Computed values

## α-GaN, Ti<sub>i</sub>, charge +3, spin 1/2, about Cs symmetry, nucleus: Ga with 4 N at 1.94 to 2.00 Å, 3.64 Å from the atom with the most spin, mean of 2 alike
DD-PBE0 on HSE06 geometries results
⁶⁹Ga quadrupolar coupling constant C<sub>Q</sub>: 14.8 MHz
Voronoi spin population of the atom: 0.002 electrons